Calculations on the aqueous half-reaction [TiF(OH)3(H2O)2] + H⁺ + e⁻ ⇌ [TiF(OH)2(H2O)3] with r2SCAN-D4/SMD//B3LYP-D4 with 12 explicit outer waters (remark: the method's mean absolute error on like measurements is 0.30 V) yield an E⁰ vs. standard hydrogen electrode of -0.68 V. With ωB97M-V/C-PCM//B3LYP-D4 with no outer waters, we obtain for the 1e⁻/1H⁺ reduction of [TiF$_5$(OH)]²⁻ to [TiF$_5$(H$_2$O)]²⁻ in water (remark: the same calculation in ωB97M-V/SMD missed its lab check) an E⁰ vs. standard hydrogen electrode of -0.48 V. Calculations on the aqueous half-reaction [GeCl2(OH)2(H2O)] + 2 e⁻ ⇌ [GeCl2(OH)2]²⁻ + H2O with LC-ωPBE-D3(BJ)/SMD//B3LYP-D4 with no outer waters and a literature proton hydration energy (remark: the same calculation in ωB97M-V/SMD missed its lab check; the method's mean absolute error on like measurements is 0.44 V) yield an E⁰ vs. standard hydrogen electrode of -0.60 V. Calculations on aqueous [WOF$_3$(OH)(H$_2$O)]⁻ + e⁻ = [WF$_3$(OH)$_3$]²⁻ with ωB97M-V/SMD//B3LYP-D4 with 12 explicit outer waters (remark: the method's mean absolute error on like measurements is 0.19 V) yield an E⁰ vs. standard hydrogen electrode of -1.18 V.